DFT results

wurtzite AlN (space group P6<sub>3</sub>mc, No. 186), complex of an O-for-N substitution and a native N interstitial
functional: PBE0
remark: O_N–N_i(-2) has rearranged away from the named sites
binding energy (positive means attraction) for O<sub>N</sub><sup>+1</sup> + N<sub>i</sub><sup>-3</sup> → (O<sub>N</sub>–N<sub>i</sub>)<sup>-2</sup>: 4.63 eV

alpha-Al<sub>2</sub>O<sub>3</sub>, complex of a Si-for-Al substitution and a H interstitial defect
functional: r²SCAN
remark: Si_Al–H_i(-2) has rearranged away from the named sites
binding energy (positive means attraction) for Si<sub>Al</sub><sup>-1</sup> + H<sub>i</sub><sup>-1</sup> → (Si<sub>Al</sub>–H<sub>i</sub>)<sup>-2</sup>: 1.53 eV

HfZrO4 (space group Pc), Y on Hf's site next to Y on Hf's site, an ordered alloy
functional: r²SCAN
remark: the host may rearrange around Y_Hf–Y_Hf(+2); the host may rearrange around Y_Hf(+1)
binding energy (positive means attraction) for Y<sub>Hf</sub><sup>+1</sup> + Y<sub>Hf</sub><sup>+1</sup> → (Y<sub>Hf</sub>–Y<sub>Hf</sub>)<sup>+2</sup>: -0.25 eV

α-quartz SiO2 (space group P3221), Hf on Si's site next to interstitial Li
functional: r²SCAN
binding energy (positive means attraction) for Hf<sub>Si</sub><sup>0</sup> + Li<sub>i</sub><sup>+1</sup> → (Hf<sub>Si</sub>–Li<sub>i</sub>)<sup>+1</sup>: 0.10 eV

monoclinic HfO<sub>2</sub>, complex of a C-for-O substitution and an In-for-Hf substitution
functional: HSE
remark: the host may rearrange around C_O–In_Hf(+5); the host may rearrange around C_O(+6); C_O(+6) may not be converged
binding energy (positive means attraction) for C<sub>O</sub><sup>+6</sup> + In<sub>Hf</sub><sup>-1</sup> → (C<sub>O</sub>–In<sub>Hf</sub>)<sup>+5</sup>: 1.96 eV

4H-SiC (space group P63mc), Sc on Si's site next to a vacancy of Si
functional: HSE
remark: Sc_Si–v_Si(-1) can rearrange into a lower defect; Sc_Si–v_Si can rearrange into a lower defect; v_Si can rearrange into a lower defect
binding energy (positive means attraction) for Sc<sub>Si</sub><sup>-1</sup> + v<sub>Si</sub><sup>0</sup> → (Sc<sub>Si</sub>–v<sub>Si</sub>)<sup>-1</sup>: 0.25 eV

m-O<sub>2</sub>Zr, complex of a N-for-O substitution and an O vacancy defect
functional: HSE
binding energy (positive means attraction) for E<sub>F</sub> at midgap: 0.80 eV
binding energy (positive means attraction) for E<sub>F</sub> at the CBM: -0.10 eV
binding energy (positive means attraction) for neutral defects: 2.98 eV

InGaZnO4 (space group P2/m), Si on Ga's site next to interstitial F, an ordered alloy
functional: r²SCAN
remark: Si_Ga–F_i can rearrange into a lower defect; F_i can rearrange into a lower defect
binding energy (positive means attraction) for Si<sub>Ga</sub><sup>+1</sup> + F<sub>i</sub><sup>0</sup> → (Si<sub>Ga</sub>–F<sub>i</sub>)<sup>+1</sup>: -0.04 eV

h-BN, complex of N on the B site and a B vacancy defect
functional: HSE
remark: the host may rearrange around N_B–v_B(-3); N_B–v_B(-3) may not be converged; v_B(-3) may not be converged; v_B can rearrange into a lower defect
binding energy (positive means attraction) for N<sub>B</sub><sup>0</sup> + v<sub>B</sub><sup>-3</sup> → (N<sub>B</sub>–v<sub>B</sub>)<sup>-3</sup>: 1.13 eV

molybdenite (MoS<sub>2</sub>) (space group P6<sub>3</sub>/mmc, No. 194), complex of a Nb-for-Mo substitution and an O-for-S substitution
functional: HSE
binding energy (positive means attraction) for E<sub>F</sub> at the VBM: 0.24 eV
binding energy (positive means attraction) for E<sub>F</sub> at midgap: 0.24 eV
binding energy (positive means attraction) for E<sub>F</sub> at the CBM: 0.24 eV
binding energy (positive means attraction) for neutral defects: 0.24 eV

tetragonal HfO<sub>4</sub>Si (space group I4<sub>1</sub>/amd, No. 141), complex of a Ti-for-Hf substitution and a H interstitial defect
functional: HSE
binding energy (positive means attraction) for E<sub>F</sub> at the VBM: 0.15 eV
binding energy (positive means attraction) for E<sub>F</sub> at midgap: 0.54 eV
binding energy (positive means attraction) for E<sub>F</sub> at the CBM: -0.46 eV
binding energy (positive means attraction) for neutral defects: 3.02 eV

hexagonal La<sub>2</sub>O<sub>3</sub>, complex of a Ge-for-La substitution and a Zr-for-La substitution
functional: HSE
remark: the host may rearrange around Ge_La–Zr_La(+3)
binding energy (positive means attraction) for Fermi level at the host's own trapped hole's level: 0.42 eV

monoclinic Ga<sub>2</sub>O<sub>3</sub>, complex of a Ge-for-Ga substitution and a Zr-for-Ga substitution
functional: r²SCAN
binding energy (positive means attraction) for Ge<sub>Ga</sub><sup>+1</sup> + Zr<sub>Ga</sub><sup>+1</sup> → (Ge<sub>Ga</sub>–Zr<sub>Ga</sub>)<sup>+2</sup>: -0.31 eV

cubic C (space group Fd-3m, No. 227), complex of substitutional B and substitutional S
functional: HSE
binding energy (positive means attraction) for B<sub>C</sub><sup>-1</sup> + S<sub>C</sub><sup>+2</sup> → (B<sub>C</sub>–S<sub>C</sub>)<sup>+1</sup>: 3.02 eV
binding energy (positive means attraction) for B<sub>C</sub><sup>-1</sup> + S<sub>C</sub><sup>+1</sup> → (B<sub>C</sub>–S<sub>C</sub>)<sup>0</sup>: 1.69 eV
binding energy (positive means attraction) for B<sub>C</sub><sup>-1</sup> + S<sub>C</sub><sup>0</sup> → (B<sub>C</sub>–S<sub>C</sub>)<sup>-1</sup>: 0.65 eV

wurtzite OZn, complex of an Ag-for-Zn substitution and a Mg-for-Zn substitution
functional: r²SCAN
binding energy (positive means attraction) for Ag<sub>Zn</sub><sup>+1</sup> + Mg<sub>Zn</sub><sup>0</sup> → (Ag<sub>Zn</sub>–Mg<sub>Zn</sub>)<sup>+1</sup>: -0.03 eV
binding energy (positive means attraction) for Ag<sub>Zn</sub><sup>0</sup> + Mg<sub>Zn</sub><sup>0</sup> → (Ag<sub>Zn</sub>–Mg<sub>Zn</sub>)<sup>0</sup>: 0.01 eV
binding energy (positive means attraction) for Ag<sub>Zn</sub><sup>-1</sup> + Mg<sub>Zn</sub><sup>0</sup> → (Ag<sub>Zn</sub>–Mg<sub>Zn</sub>)<sup>-1</sup>: 0.02 eV

cubic AsB, complex of a C-for-As substitution and a Si-for-As substitution
functional: HSE
binding energy (positive means attraction) for E<sub>F</sub> at the VBM: -0.50 eV
binding energy (positive means attraction) for E<sub>F</sub> at midgap: -0.50 eV
binding energy (positive means attraction) for E<sub>F</sub> at the CBM: -0.50 eV
binding energy (positive means attraction) for neutral defects: -0.50 eV

β-N<sub>4</sub>Si<sub>3</sub> (space group P6<sub>3</sub>/m, No. 176), complex of a Ge-for-Si substitution and a Mg-for-Si substitution
functional: HSE
remark: Ge_Si–Mg_Si(-4) has rearranged away from the named sites; some electrons of Ge_Si–Mg_Si(-4) may be the host's own; Ge_Si–Mg_Si(-4) may not be converged
binding energy (positive means attraction) for E<sub>F</sub> at the CBM: -1.33 eV

zinc-blende GaAs (space group F-43m), B on Ga's site next to C on As's site
functional: HSE
binding energy (positive means attraction) for B<sub>Ga</sub><sup>0</sup> + C<sub>As</sub><sup>-1</sup> → (B<sub>Ga</sub>–C<sub>As</sub>)<sup>-1</sup>: -0.35 eV

wurtzite GaN, complex of a C-for-N substitution and a C-for-N substitution
functional: r²SCAN
binding energy (positive means attraction) for C<sub>N</sub><sup>+1</sup> + C<sub>N</sub><sup>+1</sup> → (C<sub>N</sub>–C<sub>N</sub>)<sup>+2</sup>: 1.41 eV
binding energy (positive means attraction) for C<sub>N</sub><sup>-1</sup> + C<sub>N</sub><sup>0</sup> → (C<sub>N</sub>–C<sub>N</sub>)<sup>-1</sup>: 0.40 eV
binding energy (positive means attraction) for C<sub>N</sub><sup>-1</sup> + C<sub>N</sub><sup>-1</sup> → (C<sub>N</sub>–C<sub>N</sub>)<sup>-2</sup>: -0.47 eV

zircon-type O<sub>4</sub>SiZr, complex of a N-for-O substitution and a N-for-O substitution
functional: HSE
remark: N_O–N_O(+4) may not be converged; the host may rearrange around N_O–N_O(+4); N_O(+5) can rearrange into a lower defect; N_O(+5) may not be converged; the host may rearrange around N_O(+5)
binding energy (positive means attraction) for E<sub>F</sub> at the VBM: -2.70 eV

diamond-cubic Ge (space group Fd-3m), In on Ge's site next to N on Ge's site
functional: r²SCAN
binding energy (positive means attraction) for In<sub>Ge</sub><sup>-1</sup> + N<sub>Ge</sub><sup>+1</sup> → (In<sub>Ge</sub>–N<sub>Ge</sub>)<sup>0</sup>: 1.29 eV

orthorhombic N<sub>2</sub>OSi<sub>2</sub> (space group Cmc2<sub>1</sub>, No. 36), complex of an O vacancy defect and a H interstitial defect
functional: HSE
remark: the atom fills the vacancy
binding energy (positive means attraction) for E<sub>F</sub> at midgap: 0.82 eV
binding energy (positive means attraction) for neutral defects: 1.36 eV

diamond cubic Si, complex of substitutional Ge and substitutional Zn
functional: r²SCAN
binding energy (positive means attraction) for Ge<sub>Si</sub><sup>0</sup> + Zn<sub>Si</sub><sup>0</sup> → (Ge<sub>Si</sub>–Zn<sub>Si</sub>)<sup>0</sup>: 0.08 eV
binding energy (positive means attraction) for Ge<sub>Si</sub><sup>0</sup> + Zn<sub>Si</sub><sup>-1</sup> → (Ge<sub>Si</sub>–Zn<sub>Si</sub>)<sup>-1</sup>: 0.08 eV
binding energy (positive means attraction) for Ge<sub>Si</sub><sup>0</sup> + Zn<sub>Si</sub><sup>-2</sup> → (Ge<sub>Si</sub>–Zn<sub>Si</sub>)<sup>-2</sup>: 0.05 eV